Simulation summary

r2SCAN run on SrAl4Ga2 in Pmm2, orthorhombic (remark: doubtful: the cell and its end members may not have kept one structure) finished: SrGa6–SrAl6 mixing energy (P4/mmm endmembers as reference) = -33.30 meV/atom